DFT results

1. SnCdK2S4 [I-42m, tetragonal]: optB88-vdW calculated smallest direct gap 2.301 eV
2. RbLi2F3 [I4/mmm]: HISS calculated smallest direct gap 10.65 eV
3. BiPb2ScO6 [P21/c, monoclinic]: DFT-HSE06 calculated smallest direct gap 2.705 eV
4. TiNa2O3(001) surface [C2/c, monoclinic], 10.0 Å film: DFT-HSE06 calculated smallest direct gap 4.768 eV
5. CoLuH3(100) surface [Cmcm, orthorhombic], 7.1 Å film: HSEsol calculated smallest direct gap 0.752 eV
6. Pd3Tl2Se4(001) surface [Fmmm, orthorhombic], 12.0 Å film: DFT-HSE06 calculated smallest direct gap 1.248 eV
7. Sn2CdPbS4 [Pm, monoclinic], ultrathin sheet, 1 layer: HISS calculated smallest direct gap 1.153 eV, hole mass (harmonic mean over directions) 0.273 m_e
8. Sr2CuO2Br [R-3m]: HSEsol calculated smallest direct gap 4.250 eV